crystal; symmetry; case; method; remark; result
Ru2Al3; I4/mmm; Os2Al3-type structure, in shear on (001) along [010], other stresses relaxed; RPBE; the same calculation in r2SCAN missed its lab check; ideal shear strength (ISS) taken as the first peak in true stress 14.4 GPa
reaction Rh(EtCp)(cod)* → Rh(cyclo[C(CHCH3)CHCHCHCH])(cod)* + H* on Rh(211) precovered with 7.3 CO per nm²; -; 1.78 nm² cell, cod: 1,5-cyclooctadiene; harmonic transition-state theory on rev-vdW-DF2; "this method missed its lab check on clean surfaces' barriers; the barrier may be too high, as the path starts above the reactants' lowest state; may be too fast, as any rise to the separated fragments isn't counted"; "log10 k_fwd (s⁻¹) at 200 °C 1.2; log10 k_fwd (s⁻¹) at 300 °C 3.1; log10 k_fwd (s⁻¹) at 400 °C 4.4; log10 of the reactive uptake coefficient at 300 °C, excluding site blocking by the layer -0.1"
wurtzite aluminum nitride; -; substitutional Ge impurity at the Al site complexed with a substitutional Si impurity at the Al site (Ge_Al–Si_Al), charge 0, atom: Si with 4 N at 1.70 to 1.80 Å, part of the defect; r²SCAN; -; Si Bader charge q (ground state) 3.04 e
aqueous-phase scission of the germanium–silicon bond in GeH2(SiH3)-SiH3 (a molecular model for SiGe) by HF; -; no further explicit waters, etchant at 1 mol/L, direct path with no adduct; ωB97M-V/C-PCM//B3LYP-D4; this method missed its lab check; "relative Gibbs energy of the pre-reactive complex (25 °C, separated reactants as zero) 27.9 kJ/mol; Gibbs energy at 25 °C of the activated complex (forming Ge···F, breaking Ge···Si, transfer of H) minus that of the isolated reactants 205.4 kJ/mol; ΔG_PC relative to isolated reactants (T = 25 °C) -6.3 kJ/mol"
zinc-blende gallium antimonide; No. 216; substitutional W impurity at the Ga site (W_Ga), q = +1, S = 2/2, without phonon–carrier scattering, n_def = 1×10²⁰ cm⁻³; r2SCAN + T-matrix and Boltzmann transport; "this method missed its lab check on dopants that give free carriers; the defect's scattering is probably a little low; leaves out scattering by the defect's spin or reorientation"; phonon thermal conductivity at 300 K with defect-induced force-constant changes but no mass difference 24.4 W m⁻¹ K⁻¹
reaction N2O* → NO* + N* on Mo(110) with 1.1 toluene per nm² preadsorbed; -; 1.75 nm² of surface per periodic cell; harmonic transition-state theory on r2SCAN+rVV10//rev-vdW-DF2; "the same calculation in rev-vdW-DF2 missed its lab check on clean surfaces' barriers; an adsorbed state may be short-lived; it may split as it lands"; "log10 k_fwd (s⁻¹) at 200 °C 13.0; log10 k_fwd (s⁻¹) at 300 °C 13.1; log10 k_fwd (s⁻¹) at 400 °C 13.1"
amorphous In-Ga-Zn oxide (In:Ga:Zn = 1:1:4); -; O atom (bonded to 4 Zn at 1.94 to 1.99 Å), defect-free, quenched sample 6; r²SCAN; "such values missed their lab check; a learned potential made the glass; the sign means little, as η is near 1"; "¹⁷O quadrupolar coupling constant C_Q -2.02 MHz; EFG asymmetry parameter η 0.94"
zinc blende AlN with Sr on 4.17% of the cation sites and Zr on 4.17% of the cation sites; -; stress-free, one quasi-random Al44Sr2Zr2N48 cell; LDA; not checked against measurements; energy relative to the wurtzite phase 70.5 meV per formula unit